Calculated properties

With DFT-r2SCAN, we obtain for Cr on B's site in BN (space group F-43m) (in its lowest form at each charge) (remark: not checked against measurements) a V_rel (q = 0) of 10.4 Å³, a lower bound over defect orientations of the formation energy change per unit tensile biaxial strain in the (001) plane, defect charge 0 of -449 meV/%, a max. slope of formation energy vs. (001) biaxial tensile strain across orientational variants of the defect, charge 0 of -377 meV/%, a rate of change of the formation energy with uniaxial-stress tensile strain along [110], q = 0, lowest value over orientations of -289 meV/% and a maximum ∂E_form/∂ε over orientations, uniaxial tension along [110] with lateral relaxation, charge state 0 of -162 meV/%.
Calculations on wurtzite GaN alloyed with Zn and Nb at 8.33% and 4.17% of the cation sites, respectively (fully relaxed, single Ga42Zn4Nb2N48 SQS) with DFT-HSE06 (remark: not checked against measurements) yield an electromechanical coupling factor kt² of 1.8 %.